crystal & case & theory & remark & result \\
\hline
solution-phase reaction H$_2$O$_2$ + SiH(GeH$_3$)$_2$(SiH$_3$) → H$_2$O + Si(OH)(GeH$_3$)$_2$(SiH$_3$) (solvent: water) & in pure water, 1 M undissociated molecules, continuum solvation only & DLPNO-CCSD(T)/CBS//B3LYP-D4 plus ωB97M-V/SMD solvation & checked against only a few measurements & Gibbs free energy change for the reaction at 25 °C -406.1 kJ/mol \\
polar orthorhombic (Pca21) HfO$_2$ with Si on 6.25% of the cation sites & stress-free, single Hf$_{30}$Si$_2$O$_{64}$ special quasirandom structure, collective polarization reversal through the nonpolar tetragonal intermediate & DFT (LDA) & the same calculation in r2SCAN+rVV10 missed its lab check; the tetragonal structure is distorted; real films switch at far lower fields & intrinsic switching field from the maximum slope of the energy path, forward 11.9 MV/cm; homogeneous-switching coercive field from the path's steepest slope, backward 19.4 MV/cm \\